{"formula": "WMoO5", "sg": "C2/m", "case": "C2/m order with 86% unlike pairs", "xc": "r²SCAN", "density of states within about 0.4 eV of the Fermi energy [states/eV per atom]": 0.206, "spin polarization near the Fermi level [%]": 9.48, "maximum local spin moment [μB]": 0.907}
{"formula": "hafnium titanium silicide HfTiSi2", "sg": "Pmm2, orthorhombic", "xc": "GGA-PBE", "density of states within about 0.4 eV of the Fermi energy [states/eV per atom]": 0.484}
{"formula": "lanthanum zinc silicide LaZn3Si2", "sg": "P6/mmm, hexagonal", "case": "initial structure: P63/mcm", "xc": "rev-vdW-DF2", "density of states within about 0.4 eV of the Fermi energy [states/eV per atom]": 0.468}
{"formula": "Pd2NiB3", "sg": "Cmcm", "case": "+3% uniaxial strain along [010], other dimensions held", "xc": "GGA-PBEsol", "density of states within about 0.4 eV of the Fermi energy [states/eV per atom]": 0.324, "energy relative to the unstrained structure [meV per atom]": 8.984, "uniaxial stress σ (positive in tension) [GPa]": 9.581}